Calculated properties

## α-cristobalite SiO2 cut along the (101) plane and hydroxylated to 4.9 Q³ Si–OH groups per nm², etch step (*O)3ZrF + H2O(g) → (*O)2ZrF(OH)···*OH (H2O adding across the Zr-O back bond; Zr in place of the reacting Si atom), 1.63 nm² surface cell
r2SCAN+rVV10 results
final-state length of the newly formed Zr–O bond: 2.02 Å
final-state length of the newly formed O–H bond: 0.99 Å

## hydroxylated monoclinic ZrO2(-111), with 4.5 bridging OH per nm², reaction O-H* + Zr(NMe2)4 → O-Zr(NMe2)3* + HNMe2 (first ligand exchange), 1.33 nm² cell
r2SCAN+rVV10 results
Zr–O distance for the bond formed in the reaction, in the product: 2.22 Å